First-principles data

RbPS3 (space group Immm), (110) surface, 16.1 Å film by SevenNet-l3i5+D3(BJ) (machine-learned potential) → surface energy 0.17 J m⁻²
NiAs-type TiSe (space group P63/mmc), Ag substituting for Ti, 1 in 18 by SevenNet-0 (machine-learned potential) → ΔE_sub 2.03 eV
hafnium sulfide (Hf2S3), (010) thin film, ~11 Å thick, outermost S replaced by Se by r2SCAN → calculated electronic band gap 0.00 eV
TaW4MoN6 (space group P-6m2), neutral C interstitial, 48-atom cell, from the pure elements by PBEsol → defect formation energy 2.60 eV
V-Pd compound V4Pd (space group #69), (010) face, 8.5 Å slab by SG4 → work function φ 4.74 eV
ordered Sn0.5Ge0.5Se0.125Te0.875 (space group #1), neutral Te(Ge) (site 2 of 4), vs. pure elements, 32 atoms/cell by WC (remark: doubtful: it includes the strain energy of another functional's geometry) → defect formation energy 0.84 eV
Au-Sn-Bi compound Au2SnBi, (001) thin film, thickness ≈ 8 Å, indexed as {10-10} in the underlying hexagonal cell, Sb substituted for the outermost Bi by LDA → work function φ 4.97 eV
ScSbSe2Te (space group #8), 2D sheet, 1 monolayer by r2SCAN+D3(BJ) → ⟨dNN⟩ 2.753 angstrom, thickness d from the bottommost to the topmost atom 6.816 angstrom, lattice constant a 3.995 angstrom, lattice constant b 6.998 angstrom